Simulation summary

CdMn₂Br₆ in C2/m, No. 12 by r2SCAN+rVV10 → maximum site-projected spin moment 4.519 μ_B
Hf5ZnSb3 in P63/mcm, neutral Zn vacancy, 36-atom cell by DFT (r2SCAN) → mean density of states in a window of roughly ±0.4 eV centred on EF 0.504 states/eV per atom